CaMnSiO4 (Cmcm) by r²SCAN+U shifted to the HSE06 gap → refractive index at long wavelengths 1.75, electronic permittivity 3.05, refractive index at 589 nm 1.77, birefringence at long wavelengths 0.035, birefringence at 589 nm 0.036, Abbe number 47; vs experimental value: CaMnSiO4 (glaucochroite, Pnma): refractive index = 1.685 (at 589 nm, least principal value); CaMnSiO4 (glaucochroite, olivine type, Pnma): size of the birefringence = 0.051 (at 589 nm, natural mineral)